Calculated properties

At the PBEsol+DMFT level, trigonal Hg1 Pd1 S2 [P3m1] (same cell size and shape as PtHgS2) shows a max. long-lived d moment (PM state) of 0.034 μ_B and an instantaneous d-shell moment (maximum over sites) of 1.023 μ_B.